DFT results

HSE06 on r2SCAN geometries run on amorphous In-Ga-Zn oxide (In:Ga:Zn = 2:1:1), In atom (neighbours O at 2.07, 2.15, 2.18, 2.19 and 2.27 Å; nearest metal In at 3.15 Å; 2.11 Å from the defect) at an O vacancy (charge +1; the missing O was bonded to 2 In and 1 Ga; nearest metals In at 2.0 Å, In at 2.1 Å, Ga at 2.8 Å, Zn at 3.7 Å and Ga at 3.8 Å) (remark: not checked against measurements; a learned potential made the glass; this method's Ga and In couplings were 30 to 70% too small in two measured radicals; the isotropic part lacks core polarization; this form is never the stable one in HSE06) finished: ¹¹⁵In Fermi contact hyperfine coupling = 528 MHz, ¹¹⁵In hyperfine interaction along the principal axis of weakest coupling = 503 MHz, ¹¹⁵In HFCC (intermediate-magnitude principal component) = 503 MHz, ¹¹⁵In HFCC (largest-magnitude principal component) = 577 MHz
DFT-HSE06 run on GaAs (gallium monoarsenide), Cl incorporated on the As sublattice (ClAs), ground-state structure at each charge state q (remark: a charge isn't stable at this strain) finished: formation energy relative to the unstrained crystal at +2% biaxial strain in the (001) plane, most stable orientation, defect charge 0 = -165 meV
harmonic transition-state theory on r2SCAN+rVV10//rev-vdW-DF2 run on reaction SiFCH3* → CH3* + SiF* on Si-terminated PtSi(011) (axes b < a < c) (remark: the same calculation in rev-vdW-DF2 missed its lab check on barriers) finished: log10 of the forward rate coefficient in s⁻¹ at 200 °C = 1.2, log10 of the forward rate coefficient in s⁻¹ at 300 °C = 3.2, log10 of the forward rate coefficient in s⁻¹ at 400 °C = 4.6, base-10 logarithm of the per-site reverse rate constant in s⁻¹ at 300 °C and unit coverages = -1.1
r2SCAN+rVV10 run on isolated Cu adatom on Cu(111) carrying one S atom per four surface atoms (remark: the added element's arrangement is assumed) finished: nearest-neighbor S distance at the lowest-energy site = 2.21 angstrom, h_ad at the global-minimum site (zero at the clean surface's outermost atom) = 0.27 angstrom, Bader charge at the most stable site = 0.44 e, abs(m_s) of the adatom from Hirshfeld partitioning, lowest-energy adsorption site = 0.00 Bohr magnetons
LDA on r2SCAN+rVV10 geometries run on O on the N site at the 180° domain boundary on the (21-30) plane in wurtzite GaN, IDB* structure, kink-kink separation 2.5 cells, kink-mediated wall motion using the existing kinks, defect charge state q = +1, areal density 1/(87 Å²) on the wall (remark: not checked against measurements; uncorrected for its images' field, which can attract the wall) finished: easier-direction activation barrier for a domain-wall step across the defect = 0.969 eV, energy barrier for the domain wall to step through the defect in the harder direction = 0.970 eV, maximum cumulative energy rise as the domain wall passes the defect, easier direction = 1.343 eV, highest overall energy barrier for domain-wall motion past the defect in the harder direction = 1.372 eV
scalar-relativistic PBE0 run on an isolated pair of neutral As and Tl atoms, lowest electronic state found, head-on collision, by centre-of-mass energy (remark: not checked against measurements; lacks spin-orbit coupling, which matters here) finished: distance of closest approach at 1 eV = 2.024 angstrom, distance of closest approach at 3 eV = 1.892 angstrom, distance of closest approach at 10 eV = 1.673 angstrom, distance of closest approach at 30 eV = 1.440 angstrom, distance of closest approach at 100 eV = 1.172 angstrom
ωB97M-V without VV10//ωB97X-D3(BJ) run on gaseous CH2FCF2, name: 1,1,2-trifluoroethyl radical (remark: not checked against measurements) finished: α_iso (static, electronic) = 4.43 Å^3
harmonic transition-state theory on optB88-vdW//rev-vdW-DF2 run on decomposition of chemisorbed or physisorbed C2H2 to surface-bound CHC and H on Hf/N-terminated HfN(100) (remark: the same calculation in rev-vdW-DF2 missed its lab check on barriers) finished: log10 of the reactive sticking probability at 300 °C = 0.0
ωB97M-V/SMD//B3LYP-D4 run on the first transition state in the aqueous cleavage of the Sn-O bond of Sn(OH)2F-OSn(OH)3 (a cluster model of SnO2) by HF, 3 further explicit waters, etchant at 1 mol/L, a path on which the metal first binds the new group; at this point: Sn-F forms and 2 H transfers finished: WBI of the Sn–O bond to the leaving group = 0.39, intrinsic atomic orbital partial charge on the central tin atom = 2.02 e, IAO-derived partial atomic charge on the O being displaced = -0.85 e, Wiberg bond index (WBI) for the incipient Sn–F bond = 0.04
rev-vdW-DF2//r2SCAN+rVV10 run on amorphous Al2O3 with 7.2×10¹⁴ OH/cm², reaction O-H* + MoO2Cl2 → O-MoO2Cl* + HCl at a full inhibitor layer of CF3C2H4SH (bound by CF3C2H4SH + OH* → C3H4SF3* + H2O; 2.7 per nm²), supercell area of 1.11 nm² (remark: not checked against measurements; one patch of a glass that a learned potential made; the separated products may be too high; the slab has a lower form) finished: energy of the separated products relative to the separated reactants = -0.22 eV
DFT-PBEsol run on OsO2 (osmium(IV) oxide) (space group Pa-3), r²SCAN geometry finished: ballistic-limit conductance per cross-sectional area, current crossing the (001) plane = 0.509 ×10¹⁵ S/m², ballistic-limit conductance per cross-sectional area, current crossing the (110) plane = 0.503 ×10¹⁵ S/m², ballistic-limit conductance per cross-sectional area, current crossing the (111) plane = 0.499 ×10¹⁵ S/m²
r2SCAN+rVV10 run on wz-Al0.67Sc0.33N with a cation-site La concentration of 16.7%, (0001) thin film, 0% epitaxial strain, one Al24Sc16La8N48 SQS supercell, lowest unconstrained path found for ferroelectric switching of 48 f.u. (remark: not checked against measurements) finished: activation barrier for ferroelectric switching = 35.7 meV per formula unit
PBEsol ΔSCF on r2SCAN+rVV10 geometries run on gaseous butylamine (BuNH2), C atom (bonded to 2 H and 2 C; C-C 1.52 to 1.53 Å), free gas-phase molecule finished: C 1s binding energy (referenced to the vacuum level, calibrated to one measured line) = 290.46 eV, C 1s core-level shift with respect to C bound to 4 H atoms in gaseous CH4 = -0.38 eV
harmonic transition-state theory on RPBE//rev-vdW-DF2 run on elementary step H2O* + I* → HI* + OH* on W(110) finished: log10 k_fwd (s⁻¹ per site, unit coverages) at 200 °C = -1.2, log10 k_fwd (s⁻¹ per site, unit coverages) at 300 °C = 1.1, log10 k_fwd (s⁻¹ per site, unit coverages) at 400 °C = 2.7, base-10 logarithm of the per-site reverse rate constant in s⁻¹ at 300 °C and unit coverages = 11.7
DFT-r2SCAN run on Bi-doped SiGe (F-43m, 6.25% of Si sites substituted, 1.5×10²¹ cm⁻³), ordered alloy, neutral dopants in a periodic supercell, undoped r2SCAN lattice parameters, without SOC (remark: the same calculation in HSE06 missed its lab check) finished: calculated bandgap shift upon doping, measured between the host-like band edges = -0.089 eV
r2SCAN+rVV10 run on H/GaN(0001), with the reaction site excluded from the H coverage, reaction NH3(g) + CH3* → NH2* + CH4(g) (exchange with a surface group; the molecule's H atom bonds to the surface group's C atom, and the rest of the molecule stays on the surface) at a surface Ga atom, H coverage of 3/4 monolayer, adjacent Ga-H group, surface supercell of 1.05 nm² finished: TS distance between the H and C atoms that become bonded = 1.26 angstrom, transition-state interatomic distance of the N–H bond broken in the reaction = 1.55 angstrom, transition-state interatomic distance of the Ga–C bond broken in the reaction = 2.24 angstrom, lower bound on ν‡ (imaginary mode, absolute value) = 819 1/cm
PBE0-D3(BJ)//ωB97X-D3(BJ) run on Sn⁻ production from gas-phase SnBr by electron attachment with Br atom loss (remark: not checked against measurements) finished: E_th (thermochemical, 0 K) = 2.16 eV
scalar-relativistic r2SCAN run on an isolated pair of neutral Cd and Au atoms, lowest electronic state found, positive if the Au end is positive finished: dipole at 0.9 Å internuclear separation = 0.89 D, dipole at 1 Å internuclear separation = 0.79 D, dipole at 1.1 Å internuclear separation = 0.21 D, dipole at 1.2 Å internuclear separation = 1.13 D, dipole at 1.3 Å internuclear separation = 0.75 D, dipole at 1.4 Å internuclear separation = -0.14 D
DLPNO-CCSD(T)/CBS//B3LYP-D4 plus ωB97M-V/SMD solvation run on formation of AlF2Cl(H2O) and Al(OH)3(H2O) from HCl and Al(OH)2(OAlF2(H2O))(H2O) in aqueous solution, undissociated solutes at 1 mol L⁻¹ in pure water, no explicit solvent molecules (remark: checked against only a few measurements) finished: Gibbs free energy of reaction at 25 °C = 3.9 kJ/mol
LAK with a full core hole on r2SCAN geometries run on amorphous In-Ga-Zn oxide (In:Ga:Zn = 1:3:2), O atom (neighbours Ga at 1.91 Å (which has 5 O), Zn at 1.94 Å (4 O), Zn at 2.07 Å (4 O), Zn at 2.22 Å (4 O); 3.93 Å from the defect) at an O vacancy (charge 0; the missing O was bonded to 3 In and 1 Ga; nearest metals Ga at 1.7 Å, In at 2.2 Å, In at 2.5 Å, In at 2.6 Å and Zn at 3.1 Å), 1 eV broadening, energy scale calibrated to ZnO's measured peak (remark: not checked against measurements; a learned potential made the glass) finished: cross section at the 1st of 2 maxima in the O K-edge NEXAFS spectrum = 1.49 Mb, O K-edge absorption cross section at the 2nd of 2 peaks = 0.45 Mb
one-shot HSE06 on r2SCAN+rVV10 orbitals and geometries run on a free-standing (110) film of 6 cation layers cut from tetragonal (P42/nmc) Hf0.5Zr0.5O2, indexed on a 3.6 × 3.6 × 5.2 Å cell, Hf and Zr in alternate planes, with 2 HCl taken up on each face per 26 Å² cell (remark: not checked against measurements; it may have no barrier to the lower form; only metastable) finished: surface energy γ (mean of both faces, relative to the crystal and free HCl at 0 K) = 0.09 J/m², formation energy relative to monoclinic P21/c bulk and gas-phase HCl at 0 K = 150.7 meV per cation, reaction energy per HCl taken up by the bare film (negative if exothermic) = -1.409 eV
PBEsol ΔSCF on r2SCAN+rVV10 geometries run on surface of dried amorphous SiO2, with exposed Si atoms under strain and 1.4 free OH per square nanometre, C atom (bonded to 3 H and O) of intact adsorbed SiMe3(OMe), adsorbed at an areal density of 0.69/nm² (remark: not checked against measurements; one small patch, and a learned potential made the glass; the surface is metastable, as it has a lower form) finished: core-level C 1s binding-energy shift (relative to C bonded to 3 H and O in gaseous SiMe3(OMe)) = 0.98 eV
B2GP-PLYP-D3(BJ)//ωB97X-D3(BJ) run on gaseous ReS, name: rhenium monosulfide (remark: not checked against measurements; includes a large, rough spin-orbit shift) finished: VDE of the anion = 2.08 eV
ωB97X-D3(BJ) run on gas-phase reaction Al(CH3CH(CH3)O)(CH3)2 + Si(OH)3(Si(OH)3) → Al(Si(OH)3)(CH3)2 + Si(OH)3(OCH(CH3)2), second reactant: a molecular model of an oxygen vacancy, which is an Si-Si bond; surface modeled: silica (remark: another of the model's groups binds in the highest saddle, which may lie too low) finished: TS entropy at 298 K and 1 bar relative to separated reactants (singlet pathway, step 2 of 2) = -245.1 J/(mol K), ZPE correction to the TS enthalpy relative to the isolated reactants (singlet surface, step 2 of 2) = 10.2 kJ/mol